[PBE+D3(BJ)] Hf₂SSe₂Te (#156), substitutional iodine impurity at the selenium site (I_Se) (site 2 of 2), 5.56% I (remark: doubtful): density of states within about 0.4 eV of the Fermi energy = 0.204 states/eV per atom
[GGA-PBE] Pt3Al (I4/mcm), Ge substituting for Al, 1 in 8: density of states within about 0.4 eV of the Fermi energy = 0.504 states/eV per atom
[AM05] B2 CoAl (Pm-3m), Zn substituting for Al, 25% Zn: density of states within about 0.4 eV of the Fermi energy = 0.530 states/eV per atom
[GGA-PBEsol] Sn₃HfTe₂S₆, atomically thin sheet: density of states within about 0.4 eV of the Fermi energy = 0.180 states/eV per atom
[GGA-PBE] Cd₄CaBaSb₄ (#10), substitutional gallium impurity at the cadmium site (Ga_Cd) (7-fold site), 12.5% Ga: density of states within about 0.4 eV of the Fermi energy = 0.151 states/eV per atom
[r²SCAN] Ga₄N₃P (#156), substitutional magnesium impurity at the gallium site (Mg_Ga) (site 2 of 4), 1 in 16: density of states within about 0.4 eV of the Fermi energy = 0.048 states/eV per atom
[GGA-PBEsol] BiAl₁₀InBa₁₀ (#25): density of states within about 0.4 eV of the Fermi energy = 0.533 states/eV per atom
[GGA-PBE] ReTaSi₄ (#2): density of states within about 0.4 eV of the Fermi energy = 0.214 states/eV per atom